compound & symmetry & system & theory & remark & result \\
\hline
SiO$_{2}$ & P3$_{1}$21, #152 & low-quartz structure, uniaxial strain ⊥ (10$\bar{1}$0), laterally clamped & r2SCAN & - & bond distance r_Si–O (bond with the largest elongation, ε$_{tensile}$ = 0%) 1.617 Å; bond distance r_Si–O (bond with the largest elongation, ε$_{tensile}$ = 1.2%) 1.617 Å; bond distance r_Si–O (bond with the largest elongation, ε$_{tensile}$ = 3%) 1.617 Å; bond distance r_Si–O (bond with the largest elongation, ε$_{tensile}$ = 6%) 1.620 Å; bond distance r_Si–O (bond with the largest elongation, ε$_{tensile}$ = 7.5%) 1.623 Å; bond distance r_Si–O (bond with the largest elongation, ε$_{tensile}$ = 9%) 1.627 Å \\
amorphous InGaZnO$_{4}$ generated with a cooling rate of 270 K/ps & - & O atom (bonded to 1 In and 2 Zn; to 1 In, 1 Ga and 2 Zn without the defect; 3.06 Å from the defect) at an O vacancy (charge +2; the missing O was bonded to 1 In, 1 Ga and 1 Zn; nearest metals In at 2.6 Å, Zn at 2.7 Å, Zn at 2.8 Å, Ga at 2.9 Å and In at 3.1 Å) & r2SCAN & not checked against measurements; a learned potential made the glass; includes a lasting rearrangement of the glass; without the cell's charged background, about 0.2 eV higher per unit of positive charge; with the core hole its sign may differ & initial-state O 1s core-level binding energy shift relative to the O average in the defect-free film 0.02 eV; O 1s binding energy shift in the initial-state approximation, relative to the same atom without the defect 0.15 eV \\
bare Ru(0001) surface & - & reaction Ru(EtCp)2 → C14H17Ru* + H* (by C-H scission; Ru(EtCp)2 = bis(ethylcyclopentadienyl)ruthenium) at a full inhibitor layer of 3-hexyne (bound by hexyne → C6H9* + ½ H2; 3.2 per nm²), 1.57 nm² supercell, gas pressure 10 Pa & transition-state theory on r2SCAN+rVV10 & not checked against measurements; an unconfirmed saddle; with estimated vibrations & Arrhenius activation energy at 250 °C, relative to the adsorbed state 1.61 eV; lg(A/s⁻¹) for the forward reaction of the adsorbed reactant, T = 250 °C 12.8; log10 of the rate constant from the adsorbed state in s⁻¹ at 250 °C -2.7; log k$_{b}$ (base 10, backward reaction, s⁻¹) at 250 °C 8.7; base-10 logarithm of the reactive sticking coefficient, 250 °C -14.5 \\
bare Ru(0001) versus amorphous HfO2 with 6.7 OH per nm² & - & initial uptake of tetrakis(dimethylamido)hafnium after the inhibitor bis(dimethylamino)dimethylsilane (100 Pa; a layer with a one-molecule gap in each cell wherever it stays), precursor at 10 Pa & transition-state theory on r2SCAN+rVV10 (no better than guessing on published processes) & this method missed its lab check on sticking probabilities; first steps on ideal surfaces, not a film's selectivity; one patch of a glass that a learned potential made; this approach missed its lab check on selectivity; uptake on HfO2 may be too high; uptake on Ru(0001) is rough & orders of magnitude by which uptake on Ru(0001) is faster than on HfO$_{2}$ at 150 °C -0.7; orders of magnitude by which uptake on Ru(0001) is faster than on HfO$_{2}$ at 250 °C -2.5; orders of magnitude by which uptake on Ru(0001) is faster than on HfO$_{2}$ at 350 °C -3.7 \\
Cl-covered Si(001)-2×1, strained by −1.5% in its plane & - & reaction H2(g) + Cl* → H* + HCl(g) (exchange with a surface group; the two bonds swap partners) at a surface Si atom, 2.29 nm² cell & ωB97M-V//r2SCAN+rVV10 with a CCSD(T) cluster correction & not checked against measurements & E$_{a}$ from the adsorbed state 2.24 eV; transition-state energy relative to the separated reactants 2.20 eV; barrier for the back reaction of the adsorbed products 1.65 eV \\
gas-phase dissociation ZrCl3(StBu)⁺ → ZrCl2(StBu) + Cl⁺ & - & - & ωB97M-V//ωB97X-D3(BJ) & not checked against measurements & dissociation energy at 0 K 9.04 eV \\
reaction Mo((CH3)3CN)* → Mo(CH3C(CH2)(CH3)N)* + H* on Si-terminated Mo5Si3(110) & - & - & RPBE//rev-vdW-DF2 & - & intrinsic activation energy of the surface step, from the adsorbed reactant 1.97 eV \\
polar orthorhombic ZrO$_{2}$ (space group Pca2₁) & - & biaxial strain +3% in the (001) film plane, domain-wall-free polarization switching through the t-phase & LDA & not checked against measurements; the tetragonal structure is no minimum here, so the path may pass by others & ½ΔP on switching, c-axis component 46.2 μC/cm² \\
a-Al$_{2}$O$_{3}$ with a surface OH coverage of 7.2 per nm² & - & reaction O-[C3H9Si]* + MoO2Br2 → O-MoO2Br* + [C3H9Si]Br at a full inhibitor layer of (dimethylamino)trimethylsilane (bound by SiMe3(NMe2) + H* → SiC3H9* + C2H7N; 2.7 per nm²), less one molecule per cell,, 1.11 nm² supercell, gas pressure 10 Pa & transition-state theory on rev-vdW-DF2//r2SCAN+rVV10 & not checked against measurements; one patch of a glass that a learned potential made; the slab has a lower form; with estimated vibrations & common logarithm of the net per-site reaction rate in s⁻¹ at 250 °C, competition from other reactions ignored -3.8; common logarithm of the net per-site reaction rate in s⁻¹ at 400 °C, competition from other reactions ignored -3.0; common logarithm of the net per-site reaction rate in s⁻¹ at 550 °C, competition from other reactions ignored -2.5 \\
isolated Lu⁰–Pt⁰ atom pair & - & state: lowest found, energy reference: free atoms & scalar-relativistic CCSD(T) & not checked against measurements; lacks spin-orbit coupling, which matters here & pair potential V(r) at r = 1.1 Å 167.1 eV; pair potential V(r) at r = 1.2 Å 101.8 eV; pair potential V(r) at r = 1.3 Å 61.68 eV; pair potential V(r) at r = 1.4 Å 36.54 eV; pair potential V(r) at r = 1.5 Å 20.67 eV; pair potential V(r) at r = 1.6 Å 10.60 eV \\
dissociation of adsorbed CH$_{2}$CHN into adsorbed CHCHN and H on the Al/Ni-terminated NiAl(110) surface & - & - & RPBE//rev-vdW-DF2 & not checked against measurements & reaction energy at infinite separation of the adsorbed species 0.30 eV \\
amorphous InGaZnO_x (In/Ga/Zn molar ratio 3/1/2) & - & Zn atom (neighbours O at 1.94, 1.96 and 2.00 Å; H at 1.68 Å; nearest metal Zn at 3.06 Å; 1.68 Å from the defect) at an O vacancy holding one H (charge +1; as H on metal; the missing O was bonded to 3 In and 1 Zn; nearest metals Zn at 1.7 Å, In at 2.2 Å, In at 2.5 Å, In at 2.6 Å and In at 3.4 Å) & HSE06 ΔSCF on r2SCAN geometries & not checked against measurements; a learned potential made the glass; includes a lasting rearrangement of the glass; without the cell's charged background, about 0.2 eV higher per unit of positive charge & zinc 2p core-level binding energy minus its mean value in the film without defects 0.40 eV \\
C & Fd-3m & Al on C's site next to B on C's site, in its lowest form at each charge & HSE06 & a charge isn't stable at this strain & charge transition level ε(+1/0) relative to the VBM at +2% biaxial strain in the (001) plane, most favorable defect orientation -0.167 eV; (+1/0) charge transition level above the VBM at -1% strain under uniaxial stress along [110], most favorable defect orientation -0.038 eV; (+1/0) charge transition level above the VBM at +1% strain under uniaxial stress along [110], most favorable defect orientation -0.016 eV \\
O vacancy with 2 neighboring O replaced by 2 N, near the a-HfO$_{2}$/a-In$_{2}$O$_{3}$ interface & - & 0.6 angstroms inside the In$_{2}$O$_{3}$ (amorphous) from interface 1 & HSE06 & one site in one model; one charge is only metastable; the glass itself may hold the carrier; the defect moves or rebonds away from this site; includes a wider rearrangement of the stack; an unsure charge correction; this method missed its lab check & (+3/+2) charge transition level above the VBM of amorphous In$_{2}$O$_{3}$ 2.36 eV \\
single Mo adatom on one layer of pseudomorphic Zn on Cu(111) & - & - & r2SCAN+rVV10 & this method missed its lab check on metal adatoms; functionals disagree on its spin; the added element's arrangement is assumed & adatom binding energy relative to the free atom (negative = bound) -2.153 eV \\
polar orthorhombic (Pca21) HfO2 & - & (111) film at -3% biaxial strain, uniform polarization reversal with the polar and spacer layers swapping roles & HSE06 on r2SCAN+rVV10 geometries & - & theoretical bandgap energy (at the transition state) 6.36 eV \\